First-principles data

Crystal; System; Method; Remark; Result
amorphous Ga-Zn-O with Ga:Zn = 1:2; "Zn atom (bonded to 5 O; 3.64 Å from the defect) at an O vacancy holding one H (charge -1; as H on metal; the missing O was bonded to 1 Ga and 3 Zn; nearest metals Zn at 1.7 Å, Ga at 1.9 Å, Zn at 1.9 Å, Zn at 2.0 Å and Zn at 3.5 Å)"; r2SCAN meta-GGA; "such values missed their lab check; a learned potential made the glass; it may ionize in a larger cell; metals trap two of the electrons, and in HSE06 such forms are almost never as stable as charge +1"; "quadrupole coupling C_Q of ⁶⁷Zn 16.5 MHz; field-gradient asymmetry η 0.61"
amorphous In-Zn-O with In:Zn = 2:1; "Zn atom (bonded to 4 O; 3.62 Å from the defect) at an O vacancy (charge +2; the missing O was bonded to 3 In; nearest metals In at 2.0 Å, In at 2.3 Å, Zn at 3.3 Å, In at 3.3 Å and In at 3.6 Å)"; LAK on r²SCAN geometries; "such values missed their lab check; a learned potential made the glass; the structure isn't a minimum in HSE06; includes a lasting rearrangement of the glass"; quadrupole coupling C_Q of ⁶⁷Zn -5.9 MHz
a-InGaZnO (In:Ga:Zn = 1:1:4); "Zn atom (bonded to 3 O and 1 H; to 4 O without the defect; 1.57 Å from the defect) at an O vacancy holding one H (charge -1; as H on metal; the missing O was bonded to 1 In and 2 Zn; nearest metals Zn at 1.6 Å, Zn at 1.8 Å, In at 1.8 Å, Zn at 2.8 Å and In at 2.9 Å)"; HSE06 on r²SCAN geometries; "such values missed their lab check; a learned potential made the glass; metals trap two of the electrons, and in HSE06 such forms are almost never as stable as charge +1"; quadrupole coupling C_Q of ⁶⁷Zn 20.5 MHz
amorphous Ga-Zn oxide (Ga:Zn = 1:5); "Zn atom (bonded to 4 O; 3.31 Å from the defect) at interstitial H (charge -1; as a hydroxyl; nearest metals Zn at 2.4 Å, Zn at 2.4 Å, Zn at 2.5 Å, Ga at 2.6 Å and Zn at 2.8 Å)"; LAK on r²SCAN geometries; "such values missed their lab check; a learned potential made the glass; metals trap two of the electrons, and in HSE06 such forms are almost never as stable as charge +1"; quadrupole coupling C_Q of ⁶⁷Zn 19.0 MHz
amorphous In-Zn-O with In:Zn = 1:2; "Zn atom (bonded to 4 O; 2.92 Å from the defect) at an O vacancy (charge 0; the missing O was bonded to 2 In and 2 Zn; nearest metals In at 1.5 Å, Zn at 1.9 Å, Zn at 2.4 Å, In at 2.5 Å and Zn at 2.9 Å)"; HSE06 on r²SCAN geometries; "such values missed their lab check; a learned potential made the glass; includes a lasting rearrangement of the glass"; quadrupole coupling C_Q of ⁶⁷Zn 21.0 MHz
a-InGaZnO (In:Ga:Zn = 1:4:1); "Zn atom (bonded to 4 O; 3.94 Å from the defect) at interstitial H (charge -1; as H on metal; nearest metals Ga at 1.6 Å, Zn at 1.8 Å, Ga at 2.8 Å, Ga at 2.9 Å and In at 3.1 Å)"; r2SCAN meta-GGA; "such values missed their lab check; a learned potential made the glass; usually not the lowest form at this charge; includes a lasting rearrangement of the glass"; "quadrupole coupling C_Q of ⁶⁷Zn 26.8 MHz; field-gradient asymmetry η 0.08"
a-InGaZnO (In:Ga:Zn = 1:3:6); "Zn atom (bonded to 4 O; 3.68 Å from the defect) (the higher in coupling of 2 such) at an O vacancy with one H 4.2 Å away (charge -1; as H on metal; the missing O was bonded to 1 Ga and 3 Zn; the metals nearest to the vacant site are Zn at 1.4 Å, Zn at 1.4 Å, Zn at 1.6 Å, Zn at 3.4 Å and Zn at 3.4 Å)"; LAK on r²SCAN geometries; "such values missed their lab check; a learned potential made the glass; metals trap two of the electrons, and in HSE06 such forms are almost never as stable as charge +1"; quadrupole coupling C_Q of ⁶⁷Zn 33.7 MHz
amorphous In-Zn oxide (In:Zn = 1:3); "Zn atom (bonded to 4 O; 3.86 Å from the defect) at an O vacancy (charge 0; the missing O was bonded to 2 In and 1 Zn; nearest metals Zn at 1.2 Å, In at 1.9 Å, In at 2.1 Å, Zn at 3.2 Å and Zn at 3.4 Å)"; LAK on r²SCAN geometries; "such values missed their lab check; a learned potential made the glass"; quadrupole coupling C_Q of ⁶⁷Zn -22.0 MHz